{"formula": "Zn8S5Se2Te", "sg": "P3m1", "case": "neutral Te-on-Zn antisite (site 5 of 8), 48-atom cell", "xc": "DFT-LDA", "net μ_spin per cell [μB]": 0.000, "largest on-site spin moment [μB]": 0.000}
{"formula": "monoclinic Ga4B3P7", "sg": "Cm, no. 8", "case": "neutral missing P atom (site 2 of 7), 42-atom cell", "xc": "DFT (PBEsol)", "net μ_spin per cell [μB]": 0.994, "largest on-site spin moment [μB]": 0.161}
{"formula": "orthorhombic lanthanum tantalum oxide (LaTaO4)", "sg": "Cmc21, no. 36", "case": "Ta-site Gd, 1 in 4", "xc": "DFT (PBEsol)", "net μ_spin per cell [μB]": 7, "largest on-site spin moment [μB]": 6.737}
{"formula": "K2NiF4-type Ca2SiO4", "case": "Ca-site K, 1 in 10", "xc": "DFT (PBEsol)", "remark": "doubtful: the moment doesn't fit the electron count, so bands are partly filled on this k-mesh", "net μ_spin per cell [μB]": 0.703, "largest on-site spin moment [μB]": 0.051}
{"formula": "SrHI", "case": "I-site S in a sheet, 1 in 8", "xc": "DFT-LDA", "net μ_spin per cell [μB]": 1, "largest on-site spin moment [μB]": 0.636}
{"formula": "gamma-TeO2", "case": "Te-site vanadium, 1 in 8", "xc": "r2SCAN meta-GGA", "net μ_spin per cell [μB]": 1}
{"formula": "MnPO4", "sg": "Pnma", "case": "Ti substituting for Mn, 25% Ti", "xc": "HSE06 hybrid DFT", "remark": "not the ground state", "net μ_spin per cell [μB]": 13, "largest on-site spin moment [μB]": 4.550}
{"formula": "2H-SnS2", "sg": "P-3m1", "case": "Li substituting for Sn, 11.1% Li", "xc": "DFT-LDA", "remark": "doubtful", "net μ_spin per cell [μB]": 0.007, "largest on-site spin moment [μB]": 0.000}
{"formula": "orthorhombic Zr2TiGeO8", "sg": "Cmm2, no. 35", "case": "neutral missing Zr atom (site 2 of 2), 24-atom cell", "xc": "r2SCAN meta-GGA", "net μ_spin per cell [μB]": 4, "largest on-site spin moment [μB]": 0.909}
{"formula": "monoclinic Sr2GeO4", "sg": "P21/c, no. 14", "case": "Ge-site In, 1 in 4", "xc": "DFT (PBEsol)", "net μ_spin per cell [μB]": 1, "largest on-site spin moment [μB]": 0.487}
{"formula": "rhombohedral strontium tin oxide (Sr4SnO6)", "sg": "R-3c, no. 167", "case": "Sn-site Ga, 1 in 4", "xc": "r2SCAN meta-GGA", "net μ_spin per cell [μB]": 1, "largest on-site spin moment [μB]": 0.131}
{"formula": "rhombohedral V2O3", "case": "vanadium-site Mn, 6.25% Mn", "xc": "HSE06 hybrid DFT", "net μ_spin per cell [μB]": 34, "largest on-site spin moment [μB]": 4.382}
{"formula": "lithium palladium iodide (Li2PdI6)", "case": "Li-site Mg in a sheet, 1 in 8", "xc": "r2SCAN+rVV10", "net μ_spin per cell [μB]": 1, "largest on-site spin moment [μB]": 0.136}
{"formula": "HfZr3S4Se4", "sg": "P3", "case": "Sb substituting for S (next to 1 Hf and 2 Zr), 1 in 12", "xc": "DFT (PBEsol)", "remark": "doubtful: the moment doesn't fit the electron count, so bands are partly filled on this k-mesh", "net μ_spin per cell [μB]": 0.516, "largest on-site spin moment [μB]": 0.184}
{"formula": "cubic intermetallic Ru3Sn7", "sg": "Im-3m, no. 229", "case": "Sn-site Fe (7-fold site), 1 in 28", "xc": "optB88-vdW", "remark": "doubtful: the moment doesn't fit the electron count, so bands are partly filled on this k-mesh", "net μ_spin per cell [μB]": 3.603, "largest on-site spin moment [μB]": 2.877}
{"formula": "Cu2HgSiS2Se2", "sg": "Fmm2", "case": "Fe substituting for Si, 1 in 4", "xc": "r2SCAN+rVV10", "net μ_spin per cell [μB]": 4, "largest on-site spin moment [μB]": 3.436}